Simulation summary

A neutral As vacancy (next to 1 As, 2 Co and 1 Fe) in FeCoAs4 (P2/m) (24-atom cell) was studied in GGA-PBEsol, where its spin polarisation near the Fermi level equals 5.83 %, its total magnetic moment per cell equals 1.011 μ_B and its largest local spin magnetic moment μ_spin equals 0.744 μ_B.
The (100) surface of EuGa2Al2 (I4/mmm) (6.3 Å film) was studied in r²SCAN (remark: doubtful), where its spin polarisation near the Fermi level equals 46.84 %.
Within HSE, the (110) surface plane of Al3AgMn2 (P4/mmm) (7.8 Å thick film) is found to have a spin polarisation near the Fermi level of -42.26 % and a largest local spin magnetic moment μ_spin of 4.075 μ_B.
Within LDA, cobalt on the aluminum site in aluminum diboride (AlB2) (P6/mmm) (site fraction 1/18) is found to have a spin polarisation near the Fermi level of -9.98 % and a largest local spin magnetic moment μ_spin of 1.018 μ_B.
Within r²SCAN, the (100) surface of RbMnSe2 (I-4m2) (5.9 Å film) is found to have a spin polarisation near the Fermi level of 100 % and a largest local spin magnetic moment μ_spin of 4.271 μ_B.
A thin (001)-oriented layer of CmAs (ca. 12 Å thick) was studied in GGA-PBEsol (remark: doubtful), where its spin polarisation near the Fermi level equals 20.49 %.
Within HSE, the (100) surface plane of CuNi3 (Imm2) (3.7 Å thick film) (remark: doubtful) is found to have a spin polarisation near the Fermi level of -11.72 %.
Cobalt on the tin site in zeta′-SnAu5 (site fraction 1/4) was studied in GGA-PBEsol, where its spin polarisation near the Fermi level equals -27.50 %, its total magnetic moment per cell equals 1.934 μ_B and its largest local spin magnetic moment μ_spin equals 1.863 μ_B.